Computed values

ThRuSi2 (P21/m)
functional: r²SCAN
bulk modulus: 154 GPa

half-Heusler ScNiBi
functional: r²SCAN
relative energy of the ZrBeSi-type form: 310 meV per atom

NbCoB3 (Cmcm)
functional: PBEsol
shear modulus: 208 GPa
Young's modulus: 510 GPa

HfTi2MnCo8 (R3m)
functional: r²SCAN
magnetic moment: 1.10 μB/atom